Y4SnBi2 (I-42d, no. 122), point defect Y_i^×, 28 atoms per supercell, pure elements as reference
functional: DFT (r2SCAN)
energy of formation: 3.1 eV

ordered Sn0.4Ge0.6 (I41, no. 80), point defect Ge_Sn^×, Sn-rich environment, 30 atoms per supercell
functional: DFT (PBEsol)
energy of formation: 0.0 eV

TaNbMo5P7 (P3m1, no. 156), point defect V_Mo^× (site 2 of 5), 42 atoms per supercell, pure elements as reference
functional: hybrid DFT (HSE06)
remark: doubtful: it includes the strain energy of another functional's geometry
energy of formation: 3.1 eV

Mo5RuAgAl (Pmm2, no. 25), point defect O_i^×, 32 atoms per supercell, pure elements as reference
functional: hybrid DFT (HSE06)
remark: doubtful: it includes the strain energy of another functional's geometry
energy of formation: -1.1 eV

Ti2Zr2MoC5 (R3m, no. 160), point defect Zr_Ti^× (site 2 of 2), 40 atoms per supercell, pure elements as reference
functional: PET-OMAD-S (machine-learned potential)
energy of formation: 0.0 eV

AlZrTaO6 (P42nm, no. 102), point defect V_Ta^×, 36 atoms per supercell, pure elements as reference
functional: GAM
remark: doubtful: it includes the strain energy of another functional's geometry
energy of formation: 15.0 eV

Sr2IrZn7 (P-4m2, no. 115), point defect V_Sr^×, 30 atoms per supercell, pure elements as reference
functional: vdW-DF
remark: doubtful: it includes the strain energy of another functional's geometry
energy of formation: 3.5 eV

Pb6SnS7 (Immm, no. 71), point defect Cu_i^×, 28 atoms per supercell, pure elements as reference
functional: DFT (PBEsol)
remark: doubtful: it relaxed to a cell whose proportions differ from the given one's by over 8%
energy of formation: 1.1 eV